{"formula": "NbMo3S7Se", "sg": "No. 156", "xc": "GFN1-xTB (tight binding)", "remark": "doubtful: it relaxed to a cell whose proportions differ from the given one's by over 8%", "DOS within ~0.4 eV of EF [states/eV per atom]": 0.281, "Hill shear modulus [GPa]": 20.74, "Young's modulus (Voigt–Reuss–Hill average) [GPa]": 55.01, "c11 [GPa]": 139.6, "c12 [GPa]": 38.72, "c13 [GPa]": 11.88}
{"formula": "CoHg3O4", "sg": "Cm", "xc": "PBEsol+U", "DOS within ~0.4 eV of EF [states/eV per atom]": 0.259, "largest atomic spin magnetic moment [Bohr magnetons]": 2.885}
{"formula": "Nb3VC3Si", "sg": "No. 156", "xc": "DFT-r2SCAN", "DOS within ~0.4 eV of EF [states/eV per atom]": 0.472}
{"formula": "CoNiSi4", "sg": "No. 129", "xc": "RPBE", "DOS within ~0.4 eV of EF [states/eV per atom]": 0.223}
{"formula": "MnFeNi2", "sg": "Pmmm", "case": "-1% biaxial strain in the (001) plane", "xc": "LDA (VWN)", "DOS within ~0.4 eV of EF [states/eV per atom]": 1.076, "largest atomic spin magnetic moment [Bohr magnetons]": 2.560}
{"formula": "Hf2Ti5N7", "sg": "No. 71", "case": "(001) plane strained biaxially by -3.6%", "xc": "rSCAN", "DOS within ~0.4 eV of EF [states/eV per atom]": 0.352}
{"formula": "TaWSe4", "sg": "C2/m", "case": "+3% biaxial strain in the (100) plane", "xc": "TPSS", "remark": "doubtful", "DOS within ~0.4 eV of EF [states/eV per atom]": 0.445}
{"formula": "Zr4Co7Ge6", "sg": "No. 229", "case": "+1% strain applied along the [001] axis", "xc": "DFT-PBE", "DOS within ~0.4 eV of EF [states/eV per atom]": 0.539, "strain energy [meV atom⁻¹]": 0.981, "axial stress under uniaxial loading (tensile positive) [GPa]": 2.159}